[HSE06 on r2SCAN geometries] SiC in P63mc, Cl on C's site at the Si core of the basal 30° Shockley partial, 4H polytype, Burgers vector 1/3⟨1-100⟩, line along ⟨11-20⟩, glide plane (0001), core structure: glide set, with its core atoms paired along the line, one defect per 12.3 Å of line (remark: not checked against measurements): transition level above the bulk valence band (+2/+1, in the bulk) = 2.23 eV, transition level above the bulk valence band (+1/0, in the bulk) = 2.52 eV, transition level above the bulk valence band (0/-1, in the bulk) = 2.86 eV